DFT results

compound, space group, theory, remark, net magnetic moment [μB per atom]
CsRuIr3As4, "Pma2, #28", DFT (r2SCAN), -, 0.00
Cs2NaYH3F3, "R-3m, #166", DFT (r2SCAN), -, 0.00
HoNi4Au, "F-43m, #216", DFT (r2SCAN), 4f moments left out, 0.23
ZrRe4N8, "P63/mmc, #194", DFT (r2SCAN), -, 0.00
CsCd4As3, "P4/mmm, #123", r²SCAN+rVV10, -, 0.00
CoHf(BO3)2, "R-3, #148", r²SCAN+U, -, 0.00
SrCuC, P-3m1, DFT (r2SCAN), -, 0.00
Mg2AuO2Cl, "R-3m, #166", DFT (r2SCAN), -, 0.00